rev-vdW-DF2 predicts that cyclo[CCHCHCHCH] ligand loss from Ir(cyclo[CCHCHCHCH])(C2H4)2* to give Ir(C2H4)2* and cyclo[CCHCHCHCH]* on Al/Ir-terminated IrAl(110) (remark: this method puts whole depositions too far uphill) has a reaction energy at infinite separation of the adsorbed species of 0.42 eV.

rev-vdW-DF2 on r2SCAN+rVV10 geometries predicts that the reaction Hf-O + HBr → Hf-Br + H-O of one molecule with one Hf-O bond in glassy HfO2 (reaction at one typical 2.21 Å bond, where the attacked Hf has 6 O ligands and the departing O binds 4 Hf at 92°, 97° and 121° to that bond) (remark: the same calculation in r2SCAN+rVV10 missed its lab check on reaction energies; a learned potential made the glass; other bonds change too; the search is unsure in glasses with a metal; the molecule falls apart with no barrier; includes a lasting rearrangement of the glass) has an energy change on reaction, starting from the free gas and the gas-free glass (negative when favoured) of 1.65 eV.

optB88-vdW//rev-vdW-DF2 gives the reaction SiSiSi* → Si2* + Si* on Mo(321) (remark: not checked against measurements; an adsorbate's atoms are at most weakly bonded to each other) a reaction energy at infinite separation of the adsorbed species of -0.15 eV.

rev-vdW-DF2//r2SCAN+rVV10 predicts that the reaction BH* → B* + H* (decomposition of an adsorbed fragment; the group's H moves to a surface Ge atom that is bonded to its site) bridging neighbouring atoms of two dimers in one row (Si and Si) on otherwise adsorbate-free Si0.5Ge0.5(001) 2×1 surface, epitaxially strained to Si (−2.0%) (2.36 nm² supercell) (remark: not checked against measurements; one random arrangement of the alloy; the reference surface relaxed to a lower form; the surface rearranged as it relaxed) has a reaction energy (ΔE_rxn) of 0.70 eV.

optB88-vdW//rev-vdW-DF2 gives the surface reaction Rh(CH2CHCH2)(CO)2(ads) + H(ads) → Rh(CO)2(ads) + CH3CHCH2(ads) on Rh(111) (remark: this method puts whole depositions too far uphill) a reaction energy at infinite separation of the adsorbed species of 0.22 eV.

rev-vdW-DF2//r2SCAN+rVV10 gives the reaction MoCl5 → MoCl4* + Cl* on bare NiAl(110) slab (surface cell area 0.92 nm²) (remark: not checked against measurements) an energy of the adsorbed products relative to the separated reactants, with surface annealing of -3.27 eV.

RPBE//rev-vdW-DF2 gives *C2H6 → *C2H5 + *H on the Al/Rh-terminated RhAl(110) facet (remark: not checked against measurements) a reaction energy at infinite separation of the adsorbed species of 0.58 eV.

r2SCAN+rVV10//rev-vdW-DF2 gives the step c-[C(CH2CH3)CH2CH2CH2CH2](ad) → c-[C(CH2CH3)CH2CH2CH2CH](ad) + H(ad) on the Si-terminated (011) facet of IrSi (b < a < c) (remark: not checked against measurements) a reaction energy at infinite separation of the adsorbed species of 0.23 eV.

r2SCAN+rVV10 predicts that the etch step *PtF3 + *F → PtF4(g) (the Pt is an adatom, and takes F from the terrace) on Pt(111) + 0.9 F nm⁻² (terrace) (1.07 nm² supercell) (remark: not checked against measurements; its electronic state is in doubt) has a reaction energy with the products still adsorbed of -0.11 eV.

r2SCAN+rVV10//rev-vdW-DF2 gives Al(C2H5)3Cl* → Al(C2H5)2Cl* + C2H5* on Al/Co-terminated CoAl(110) (remark: this method puts whole depositions too far uphill; the slab's lower magnetic state isn't used) a reaction energy at infinite separation of the adsorbed species of -0.58 eV.

rev-vdW-DF2//r2SCAN+rVV10 predicts that the reaction SiH2(g) → SiH2* (addition to dangling bonds; the Si atom bridges the two sites) at neighbouring atoms of two dimers in one row (bare Si and bare Si) on clean Si(001)-2×1 (2.36 nm² cell) (remark: not checked against measurements; a state with two lone dangling bonds may have a lower, spin-polarized form; a structure isn't fully relaxed) has an E(product) − E(separated reactants) of -3.11 eV.

r2SCAN+rVV10//rev-vdW-DF2 gives the reaction MoH2Cp2* → MoH2(Cp)* + (Cp)* on Si-terminated hexagonal MoSi2(10-11) (remark: this method puts whole depositions too far uphill) a reaction energy at infinite separation of the adsorbed species of -1.82 eV.